Simulation summary

crystal & case & functional & remark & ¹¹⁵In quadrupolar coupling constant C_Q [MHz] & quadrupolar asymmetry parameter η$_{Q}$ \\
\hline
amorphous InGaZnO_x (In/Ga/Zn molar ratio 4/1/1) & In atom (bonded to 6 O; 3.96 Å from the defect) at interstitial H (charge +1; as a hydroxyl; nearest metals Zn at 2.5 Å, In at 2.6 Å, In at 2.6 Å, In at 3.3 Å and Zn at 3.4 Å) & r²SCAN & such values missed their lab check, which had only other elements; a learned potential made the glass & 178 & 0.66 \\